Computed values

Within PBE, Dy3Ni6Si2 in Im-3m (remark: 4f levels left out) is found to have a calculated band gap on the k-point mesh, which may exceed the true gap (0 if below 0.1 eV) of 0.00 eV.
Sr<sub>4</sub>Y<sub>2</sub>Ni<sub>2</sub>O<sub>9</sub> (strontium yttrium nickel oxide) in Fmmm, #69 was studied in r2SCAN, where its calculated band gap on the k-point mesh, which may exceed the true gap (0 if below 0.1 eV) equals 1.17 eV.
Within PBE, NdMn<sub>2</sub>Si<sub>3</sub> (neodymium manganese silicide) in I4/mmm, #139 (remark: 4f levels left out) is found to have a calculated band gap on the k-point mesh, which may exceed the true gap (0 if below 0.1 eV) of 0.00 eV.
Within PBE+U, SrNiC<sub>2</sub>O<sub>6</sub> in R-3m, #166 is found to have a calculated band gap on the k-point mesh, which may exceed the true gap (0 if below 0.1 eV) of 3.42 eV.
Within PBE, C2MnW2 in P4/mbm is found to have a calculated band gap on the k-point mesh, which may exceed the true gap (0 if below 0.1 eV) of 0.00 eV.
Within PBE+U, SrMn<sub>3</sub>Cr<sub>4</sub>O<sub>12</sub> (strontium manganese chromium oxide) in Im-3, #204 is found to have a calculated band gap on the k-point mesh, which may exceed the true gap (0 if below 0.1 eV) of 0.00 eV.
CaLuMn<sub>2</sub>O<sub>6</sub> (calcium lutetium manganese oxide) in Pmc2<sub>1</sub>, #26 was studied in PBE+U, where its calculated band gap on the k-point mesh, which may exceed the true gap (0 if below 0.1 eV) equals 0.00 eV.
RbNa<sub>7</sub>Co<sub>2</sub>O<sub>6</sub> (rubidium sodium cobalt oxide) in C2/m, #12 was studied in PBE+U, where its calculated band gap on the k-point mesh, which may exceed the true gap (0 if below 0.1 eV) equals 1.31 eV.